Relaxed structures from a DFT study of the reaction NbBr5* → NbBr4* + Br* on Si-terminated NbSi2(10-12) precovered with 6.5 Br per nm²

They can include metastable forms and reference structures, such as a clean host or a free molecule. Learned potentials proposed many of the starting structures, and made any amorphous part.

A slab (Br10Nb27Si60), relaxed in rev-vdW-DF2 with the first 45 atoms held:
97
Lattice="14.3393 0 0 -4.658 10.7008 0 0 0 27.5" pbc="T T F"
Si 10.837 1.617 6
Si 6.56 2.243 6.037
Si -0.275 5.184 6
Si 9.787 5.81 6.037
Si 2.952 8.751 6
Si -1.325 9.377 6.037
Si 13.782 0.504 6.487
Si 2.67 4.071 6.487
Si 5.897 7.638 6.487
Nb 8.364 0.541 6.881
Si 4.105 1.081 6.863
Nb 11.592 4.108 6.881
Si 7.332 4.648 6.863
Nb 0.479 7.674 6.881
Si 10.559 8.215 6.863
Nb 0.284 2.986 7.313
Nb 3.511 6.553 7.313
Nb 6.738 10.12 7.313
Nb 1.702 0.082 7.744
Nb 4.929 3.648 7.744
Nb 8.156 7.215 7.744
Si 9.119 3.031 7.763
Si -1.993 6.598 7.763
Si 1.234 10.165 7.763
Si 12.238 1.901 8.138
Si 1.126 5.468 8.138
Si 4.353 9.035 8.138
Si 6.803 2.023 8.588
Si 2.526 2.649 8.626
Si 10.03 5.59 8.588
Si 5.753 6.216 8.626
Si -1.082 9.157 8.588
Si 8.981 9.783 8.626
Si 9.748 0.911 9.076
Si -1.364 4.478 9.076
Si 1.863 8.045 9.076
Nb 4.331 0.947 9.47
Si 0.071 1.487 9.451
Nb 7.558 4.514 9.47
Si 3.298 5.054 9.451
Nb 10.785 8.081 9.47
Si 6.525 8.621 9.451
Nb 10.589 3.393 9.901
Nb -0.523 6.96 9.901
Nb 2.704 10.526 9.901
Nb 12.015 0.494 10.289
Nb 0.896 4.059 10.271
Si 8.304 6.989 10.326
Nb 4.125 7.645 10.339
Si -2.789 10.569 10.324
Si 5.082 3.45 10.35
Si 8.222 2.277 10.72
Si 11.435 5.867 10.705
Si 0.277 9.441 10.686
Si 12.843 3.068 11.137
Si 4.983 10.249 11.117
Si 2.715 2.433 11.239
Si 1.734 6.638 11.199
Si 9.187 9.552 11.205
Si 5.899 5.987 11.268
Si -2.178 8.462 11.743
Si 5.743 1.319 11.773
Si 8.966 4.883 11.753
Nb 0.281 1.388 11.986
Nb 3.464 4.948 12.035
Nb 6.796 8.56 11.963
Si 2.407 8.976 12.012
Si 10.491 1.856 12.105
Si -0.686 5.398 12.157
Nb 3.349 0.226 12.435
Nb 6.617 3.751 12.441
Nb 9.798 7.352 12.423
Nb 11.233 4.354 12.841
Nb 0.05 7.948 12.823
Si 12.332 0.381 12.88
Nb 8.056 0.726 12.87
Si 1.095 3.768 12.869
Si 4.494 8.468 12.975
Si 4.244 2.78 13.142
Si 7.459 6.337 13.098
Si -3.681 9.909 13.129
Si 8.941 3.057 13.491
Si -2.262 6.684 13.499
Si 1.002 10.223 13.51
Si -1.206 2.775 13.749
Si 1.369 5.943 13.826
Si 5.636 10.382 13.944
Br 3.906 6.535 14.361
Br 3.318 1.532 14.936
Br 9.637 8.713 14.902
Br 6.8 5.014 14.968
Br 6.89 0.313 15.345
Br -1.215 7.763 15.3
Br 10.151 3.862 15.351
Br -0.864 2.085 15.912
Br 1.227 5.188 16.012
Br 5.967 9.877 16.137
